Calculated properties

Within r2SCAN+rVV10, Pd2RhTe6 [P-31m, no. 162] is found to have an avg. Bader charge (Pd) of -0.17 e, an avg. Bader charge (Rh) of -0.20 e and an avg. Bader charge (Te) of 0.09 e.
Mn2NiAuN [P4/mmm, no. 123] was studied in r2SCAN, where its avg. Bader charge (Mn) equals 1.10 e, its avg. Bader charge (Ni) equals 0.38 e, its avg. Bader charge (Au) equals -1.07 e and its avg. Bader charge (N) equals -1.51 e.